Calculated properties

compound & space group & case & method & theoretical VBM–CBM gap [eV] \\
\hline
Sc₄As₃S & Cmmm, #65 & constrained to the Sc₄As₃Se lattice & HSE06 & 0.0 \\